Al4AsP3 (P6_3mc) / r2SCAN+rVV10 / magnetization M: 0.0 μB/atom
Sc2Hf3Sb3 (Cmcm) / DFT (r2SCAN) (remark: the magnetic order is undecided) / magnetization M: 0.0 μB/atom
NaB13C2 (Imma) / DFT (r2SCAN) / magnetization M: 0.0 μB/atom
BiZn23GaCr7N32 (Cm) / DFT (r2SCAN) / magnetization M: 0.0 μB/atom